With r²SCAN+U, we obtain for tetragonal potassium zinc manganese fluoride K$_{2}$ZnMnF$_{6}$ [#123] a voltage averaged over the extraction of all potassium of 4.91 V.